compound & symmetry & system & functional & remark & isotropic ¹⁴N hfcc [MHz] & nitrogen-14 anisotropic hyperfine parameter (A∥ − a)/2 [MHz] & e²Qq/h (¹⁴N) [MHz] & spin-up minus spin-down electron count in the atom's Voronoi cell [electrons] \\
\hline
wurtzite AlN & P63mc & Ti on Al's site next to Zr on Al's site, charge 0, spin 1, about Cs symmetry, nucleus: N with 3 Al at 1.88 to 1.92 Å, 1 Ti at 2.04 Å and 1 Zr at 2.70 Å, 2.04 Å from the atom with the most spin & DD-PBE0 on HSE06 geometries & the ground state is unsure & -2.20 & -0.60 & -0.87 & 0.057 \\